Within HSEsol, AuBeCsS2 [Cccm, No. 66] is found to have a net magnetic moment μ of 0.0 μB/atom.

Within r²SCAN+U, Li3Mn2O5 [P-1] is found to have a net magnetic moment μ of 0.0 μB/atom.

Within r2SCAN, O12Ru3SnSr4 [P21/c, No. 14] is found to have a ΔH_f of -2.1 eV/atom.

Eu2BiO4Cl [P4mm] was studied in r²SCAN+rVV10 (remark: the magnetic order is undecided), where its maximum magnetic moment on an individual atom equals 6.01 μ_B, its magnetization equals 1.04 T, its spin polarization ratio at the Fermi energy (absolute value) equals 100 % and its lowest energy among non-FM spin configurations, referenced to FM equals 0.0 meV per magnetic atom.

Cu5Hf2In [R-3m, No. 166] was studied in r2SCAN, where its volume equals 15 Å^3/atom.

BiHgIO2 [C2/c, No. 15] was studied in HSE06, where its theoretical direct band gap equals 2.51 eV.

Bi3Br2NaO4 [Amm2, No. 38] was studied in r²SCANh, where its net magnetic moment μ equals 0.0 μB/atom.

Within r2SCAN, SnSrZn [P63/mmc, No. 194] is found to have a ΔH_f of -0.6 eV/atom.

Within r2SCAN, Ir2VGa [I4/mmm] is found to have an elastic shear modulus of 100 GPa and a Young modulus of 267 GPa.

C5H4OS2 [P21, No. 4] was studied in revPBE+D3, where its net magnetic moment μ equals 0.0 μB/atom.

Within r²SCAN+D4, IrTeI [F-43m] is found to have a ρ_calc of 8.36 g/cm^3 and a formation energy with respect to competing phases of 33 meV/atom.

H9Li3Rh2 [P-3m1, No. 164] was studied in r2SCAN, where its net magnetic moment μ equals 0.0 μB/atom.

Within rev-vdW-DF2, lithium gallium diselenide [Pmc21, No. 26] is found to have a net magnetic moment μ of 0.0 μB/atom.

Within r2SCAN, LaNb3O12Sm2 [I41/amd, No. 141] is found to have a ΔH_f of -3.3 eV/atom.

LiS3Ta [Cm, No. 8] was studied in r2SCAN, where its ΔH_f equals -1.2 eV/atom.

Within r²SCAN+U, RbCrCl3 [C2/c] is found to have a volume of 27 Å^3/atom.